Computed values

crystal & functional & Zn-Cl distance in the transition state (breaking bond) [Å] & magnitude of the transition state's imaginary frequency (rigid slab) [cm-1] & net Bader charge on the adsorbate in the transition state [e] & zero-point correction to the forward barrier [eV] \\
\hline
the reaction ZnCl* → Zn* + Cl* on Ru(0001) & rev-vdW-DF2 & 2.46 & 24 & -0.12 & -0.01 \\